Task: estimate the one-shot HSE06 on r²SCAN+rVV10 orbitals and geometries result for a free-standing (001) film of 6 cation layers cut from brookite (Pbca) TiO2 (indexed on a 9.2 × 5.4 × 5.1 Å cell, with 2 × (O added as a peroxide) on each face per 50 Å² cell) (remark: not checked against measurements; these methods wrongly put other TiO2 phases below rutile).
Answer: energy with respect to bulk rutile (P42/mnm) and gas-phase O2 at 0 K 347.6 meV per cation and energy of the bulk counterpart above bulk rutile (P42/mnm) -42.7 meV per cation